Calculated properties

At the PBEsol on rescaled r2SCAN geometries level, interstitial P in OsAl in Pm-3m (under 1 bar each of PH3 and H2, if no compound forms) (remark: not checked against measurements) shows a log₁₀ ceq (dissolved P atoms per host atom, T = 100 °C) of -46.3, a log₁₀ ceq (dissolved P atoms per host atom, T = 400 °C) of -25.5 and a log₁₀ ceq (dissolved P atoms per host atom, T = 800 °C) of -15.7.
At the PBEsol on rescaled r2SCAN geometries level, interstitial P in RhAl in Pm-3m (under 1 bar each of PH3 and H2, if no compound forms) (remark: not checked against measurements; the small cell strains the interstitial, raising its energy) shows a log₁₀ ceq (dissolved P atoms per host atom, T = 100 °C) of -70.8, a log₁₀ ceq (dissolved P atoms per host atom, T = 400 °C) of -38.7 and a log₁₀ ceq (dissolved P atoms per host atom, T = 800 °C) of -23.7.